Computed values

LAK on r2SCAN geometries gives an O atom (bonded to 1 In, 1 Ga and 1 Zn; 3.85 Å from the defect) at an O vacancy holding one H (charge -1; as H on metal; the missing O was bonded to 1 In and 2 Ga; nearest metals Ga at 1.7 Å, Ga at 1.8 Å, In at 2.5 Å, Ga at 3.4 Å and Zn at 3.4 Å) in a-InGaZnO4 cooled at a rate of 270 × 10¹² K/s (remark: such values missed their lab check; a learned potential made the glass; metals trap two of the electrons, and in HSE06 such forms are almost never as stable as charge +1; includes a lasting rearrangement of the glass) a nuclear quadrupole coupling constant C_Q of ¹⁷O of 4.85 MHz.